First-principles data

Calculations on the reaction O-H* + SiMe3(NMe2) → O-SiMe3* + HNMe2 (SiMe3(NMe2) = (dimethylamino)trimethylsilane) on amorphous SiO₂ film surface with an areal OH density of 4.1/nm² (1.45 nm² supercell, gas pressure 10 Pa) with transition-state theory on HSE06-D3(BJ)//r2SCAN+rVV10 (remark: r2SCAN+rVV10 missed its lab check on sticking probabilities; one patch of a glass that a learned potential made; the saddle may be that of another motion; the slab has a lower form) yield a lg(r_net / s⁻¹) per site, competing pathways excluded, T = 150 °C of 1.4, a lg(r_net / s⁻¹) per site, competing pathways excluded, T = 250 °C of 0.6, a lg(r_net / s⁻¹) per site, competing pathways excluded, T = 350 °C of 0.0 and a lg(r_net / s⁻¹) per site, competing pathways excluded, T = 450 °C of -0.4.